Computed values

optB88-vdW//rev-vdW-DF2 run on atomic H adsorbed on Ru(0001) precovered with 1.3 PhEt per nm², 1.59 nm² cell, PhEt: ethylbenzene (remark: the same calculation in rev-vdW-DF2 missed its lab check on clean surfaces; the clean surface's cell may differ in width) finished: adsorption energy penalty vs. the clean surface (positive = weaker binding) = 0.03 eV